the aqueous half-reaction [TiCl(OH)(H2O)4]²⁺ + e⁻ ⇌ [TiCl(OH)(H2O)4]⁺ by PBE0-D3(BJ)/SMD//B3LYP-D4 with no outer waters and a literature proton hydration energy (remark: the same calculation in ωB97M-V/SMD missed its lab check; the method's mean absolute error on like measurements is 0.38 V) -> standard reduction potential E° versus the standard hydrogen electrode 0.74 V